Calculated properties

Mg2Hg2RuO6 (No. 12) by r2SCAN => mean Bader charge (Mg) 1.76 e, mean Bader charge (Hg) 0.91 e, mean Bader charge (Ru) 1.83 e, mean Bader charge (O) -1.19 e
SrLaAuSe3 (No. 11) by r2SCAN+rVV10 => band centre from the valence band top (filled shells, Se 4p) -2.48 eV